Simulation summary

trigonal ScGa2Al3N6 [P3m1] | MACE-MPA-0 (machine-learned potential) | frequency of the lowest Γ-point optical mode (negative values denote imaginary frequencies): 52.23 cm^-1
3C-SiC [F-43m], -0.5% biaxial strain in the (111) plane | GFN1-xTB (tight binding) | frequency of the lowest Γ-point optical mode (negative values denote imaginary frequencies): 691.3 cm^-1
rhombohedral RuFe3Si4 [R3], -1% isotropic strain within the (0001) plane | PET-OMat-S (machine-learned potential) | frequency of the lowest Γ-point optical mode (negative values denote imaginary frequencies): 185.5 cm^-1
monoclinic GeHf2N4 [P2_1/m] | PET-MAD-S 1.6 (machine-learned potential) | frequency of the lowest Γ-point optical mode (negative values denote imaginary frequencies): 69.65 cm^-1
monoclinic Li2TiO3 [C2/c], keeping the Li2ZrO3 lattice | PBEsol | frequency of the lowest Γ-point optical mode (negative values denote imaginary frequencies): -276.6 cm^-1 | average electronic part of the relative permittivity: 5.346 | directionally averaged long-wavelength refractive index: 2.312
rhombohedral MgSiN2 [R3m] | PBE | frequency of the lowest Γ-point optical mode (negative values denote imaginary frequencies): 202.4 cm^-1
rhombohedral ordered ZnSe0.5Te0.5 [R3m], +0.5% isotropic strain within the (0001) plane | LDA | frequency of the lowest Γ-point optical mode (negative values denote imaginary frequencies): 43.07 cm^-1
α-GeTe [R3m] | PET-OMAD-S (machine-learned potential) | frequency of the lowest Γ-point optical mode (negative values denote imaginary frequencies): 73.93 cm^-1
L12 MgAg3, +0.5% isotropic strain within the (001) plane | MACE-MPA-0 (machine-learned potential) | frequency of the lowest Γ-point optical mode (negative values denote imaginary frequencies): 89.56 cm^-1
hexagonal NiGa2SnO6 [P-6m2] | CHGNet 0.3.0 (machine-learned potential) | frequency of the lowest Γ-point optical mode (negative values denote imaginary frequencies): -97.28 cm^-1
cubic ordered AlSb0.25As0.75 [P-43m] | PET-MAD-S 1.6+D3(BJ) (machine-learned potential) | frequency of the lowest Γ-point optical mode (negative values denote imaginary frequencies): 84.33 cm^-1
rhombohedral ScGaAlInO6 [R3], +0.75% uniaxial strain parallel to [0001] | LDA | frequency of the lowest Γ-point optical mode (negative values denote imaginary frequencies): 153.1 cm^-1
tetragonal PbTiO3 [P4mm] | optB88-vdW | frequency of the lowest Γ-point optical mode (negative values denote imaginary frequencies): 88.84 cm^-1
zinc-blende AlP [F-43m], +3.38% shear strain between [110] and [001] | LDA | frequency of the lowest Γ-point optical mode (negative values denote imaginary frequencies): 436.1 cm^-1
Cd2HgS2Se [P3m1], -0.8% biaxial strain in the (0001) plane | PBE | frequency of the lowest Γ-point optical mode (negative values denote imaginary frequencies): 25.64 cm^-1
Pb2ZrHfO6 [Cm] | SevenNet-l3i5 (machine-learned potential) | frequency of the lowest Γ-point optical mode (negative values denote imaginary frequencies): 31.89 cm^-1
tetragonal ordered Ge0.75Si0.25 [P-4m2] | PET-OMat-S (machine-learned potential) | frequency of the lowest Γ-point optical mode (negative values denote imaginary frequencies): 88.47 cm^-1
GeSi2 [I-4m2] | PBE | frequency of the lowest Γ-point optical mode (negative values denote imaginary frequencies): 97.42 cm^-1
InGaSSe [P-6m2], at 6 GPa | PBE+D3(BJ) | frequency of the lowest Γ-point optical mode (negative values denote imaginary frequencies): 33.61 cm^-1
orthorhombic CoPtNiAl [Pmmm] | PET-OMat-S (machine-learned potential) | frequency of the lowest Γ-point optical mode (negative values denote imaginary frequencies): 119.5 cm^-1
tetragonal PtAl2 [P4/mmm] | PBEsol | frequency of the lowest Γ-point optical mode (negative values denote imaginary frequencies): 137.5 cm^-1
orthorhombic RuNbO4 [Cmmm] | MACE-MPA-0 (machine-learned potential) | frequency of the lowest Γ-point optical mode (negative values denote imaginary frequencies): -98.75 cm^-1
HgPb [P-6m2] | PBEsol | frequency of the lowest Γ-point optical mode (negative values denote imaginary frequencies): 24.79 cm^-1
TiSi [Cmmm], -0.8% uniaxial strain along [001] | PBE | frequency of the lowest Γ-point optical mode (negative values denote imaginary frequencies): 124.5 cm^-1